Calculated properties

| Formula | Space group | System | Theory | Work function [eV] |
|---|---|---|---|---|
| AlCu5 | P-62m | (10-10) facet, 15.3 Å film | vdW-DF3-opt2 | 4.71 |